Crystal & Method & Remark & Shortest Zr-Zr distance [Å] \\
\hline
hcp Zr twin boundary with twin plane (31$\bar{4}$4) & r2SCAN meta-GGA & a lower structure may exist; may depend on the cell's size & 2.80 \\